Formula  Symmetry  Case  Functional  Remark  Result
zinc-blende GeSi  -  Ag dopant on a Si site  r2SCAN with HSE06 band edges  such peaks were too low in GaN  emission peak energy for radiative hole capture in charge state -1 0.56 eV
c-boron nitride  -  Ru dopant on a B site  r2SCAN with HSE06 band edges  such peaks were too low in GaN  emission peak energy for radiative hole capture in charge state 0 2.92 eV
B3 aluminum phosphide  -  B dopant on a P site  r2SCAN with HSE06 band edges  such peaks were too low in GaN  emission peak energy for radiative hole capture in charge state -2 1.12 eV
zinc-blende BP  F-43m  interstitial N  r2SCAN with HSE06 band edges  a lower state may be missing; such peaks were too low in GaN  emission peak energy for radiative hole capture in charge state -1 0.85 eV
orthorhombic HfZrO4 (HZO)  Cmmm  interstitial Zn  r2SCAN with HSE06 band edges + a polaron self-interaction correction  a lower state may be missing; such peaks were too low in GaN  emission peak energy for radiative hole capture in charge state +1 3.78 eV
m-zirconia  -  interstitial K  r2SCAN with HSE06 band edges + a polaron self-interaction correction  a lower state may be missing; such peaks were too low in GaN  emission peak energy for radiative hole capture in charge state 0 3.92 eV
zinc-blende gallium arsenide  -  interstitial Ta  r2SCAN with HSE06 band edges  a lower state may be missing; such peaks were too low in GaN  emission peak energy for radiative hole capture in charge state +1 0.59 eV
C  Fd-3m  Re on C's site  r2SCAN with HSE06 band edges  not converged with the cell's size; such peaks were too low in GaN  emission peak energy for radiative hole capture in charge state -1 3.24 eV